DFT results

OH-terminated amorphous SiO2 (4.1 OH nm⁻²), etch step (*O)2SiF2 + H2(g) → (*O)SiHF2 + *OH (H2 breaking the Si-O back bond; once the site has reacted with 1 HF), at the Si atom initially bonded to two F (1.57, 1.58 Å) and two O (1.60, 1.61 Å), 1.61 Å bond cleaved, 1.45 nm² surface cell by transition-state theory on r2SCAN+rVV10 (remark: this method missed its lab check on barriers; one patch of a glass that a learned potential made; one site of one small amorphous model; the surface is metastable, as it has a lower form) => base-10 logarithm of the reaction rate in s⁻¹ per unoccupied site, starting from the gaseous reactant at 1 Torr and 25 °C -35.7, base-10 logarithm of the reaction rate in s⁻¹ per unoccupied site, starting from the gaseous reactant at 1 Torr and 250 °C -18.7, base-10 logarithm of the reaction rate in s⁻¹ per unoccupied site, starting from the gaseous reactant at 1 Torr and 600 °C -9.6
Cl-terminated Si(001)-(2×1) with rebonded SB steps, reaction Si2H6(g) + Cl* → SiH3* + SiH3Cl(g) (exchange with a surface group; the two bonds swap partners) at a surface Si atom that is rebonded to a step, 4.73 nm² simulation cell by transition-state theory on RPBE//r2SCAN+rVV10 (remark: not checked against measurements) => log₁₀ of the rate of crossing the barrier from the gas, per free site, in s⁻¹, at p = 1 Torr and T = 400 °C -21.5, log₁₀ of the rate of crossing the barrier from the gas, per free site, in s⁻¹, at p = 1 Torr and T = 600 °C -16.1, log₁₀ of the rate of crossing the barrier from the gas, per free site, in s⁻¹, at p = 1 Torr and T = 800 °C -12.7, log₁₀ of the rate of crossing the barrier from the gas, per free site, in s⁻¹, at p = 1 Torr and T = 1000 °C -10.3
otherwise H-saturated Si(001)(2×1), reaction SiH3Cl(g) → SiH3* + Cl* (dissociative adsorption; SiH3 goes to the Ge atom and Cl to the Si atom) at the two atoms of one dimer (bare Si and bare Ge), 2.36 nm² simulation cell by transition-state theory on RPBE//r2SCAN+rVV10 (remark: r2SCAN+rVV10 missed its lab check on barriers) => log₁₀ of the rate of crossing the barrier from the gas, per free site, in s⁻¹, at p = 1 Torr and T = 400 °C -1.4, log₁₀ of the rate of crossing the barrier from the gas, per free site, in s⁻¹, at p = 1 Torr and T = 600 °C -0.6, log₁₀ of the rate of crossing the barrier from the gas, per free site, in s⁻¹, at p = 1 Torr and T = 800 °C 0.0, log₁₀ of the rate of crossing the barrier from the gas, per free site, in s⁻¹, at p = 1 Torr and T = 1000 °C 0.4
adsorbate-free m-HfO2(001), etch step *HfCl + HCl(g) → *HfCl-Cl + H (on 1 O) (HCl splitting its H-Cl bond; once the site has reacted with 1 HCl), in-plane supercell area: 1.06 nm2 by transition-state theory on rev-vdW-DF2//r2SCAN+rVV10 (remark: not checked against measurements; the surface is metastable, as it has a lower form) => log10 of the rate per vacant site in s⁻¹ for barrier crossing from the gas phase, 1 Torr and 25 °C 4.4, log10 of the rate per vacant site in s⁻¹ for barrier crossing from the gas phase, 1 Torr and 250 °C 3.5, log10 of the rate per vacant site in s⁻¹ for barrier crossing from the gas phase, 1 Torr and 600 °C 3.1, common logarithm of the elementary-step rate constant in s⁻¹ at 25 °C, referenced to the adsorbed state 11.0, common logarithm of the elementary-step rate constant in s⁻¹ at 250 °C, referenced to the adsorbed state 11.3
H-covered Ge(110), reaction BCl3(g) + H* → BCl2* + HCl(g) (exchange with a surface group; the two bonds swap partners) at a surface Ge atom, 1.36 nm² cell by transition-state theory on ωB97M-V//r2SCAN+rVV10 with a CCSD(T) cluster correction (remark: not checked against measurements) => log₁₀ of the rate of crossing the barrier from the gas, per free site, in s⁻¹, at p = 1 Torr and T = 300 °C -12.8, log₁₀ of the rate of crossing the barrier from the gas, per free site, in s⁻¹, at p = 1 Torr and T = 400 °C -10.5, log₁₀ of the rate of crossing the barrier from the gas, per free site, in s⁻¹, at p = 1 Torr and T = 500 °C -8.8, log k (base 10, s⁻¹) referenced to the adsorbed state, T = 300 °C -4.7, log k (base 10, s⁻¹) referenced to the adsorbed state, T = 400 °C -2.1, log k (base 10, s⁻¹) referenced to the adsorbed state, T = 500 °C -0.3